formula; symmetry; method; volume per atom [Å3/atom]
Co3Fe2Mn; P4/mmm; r2SCAN; 12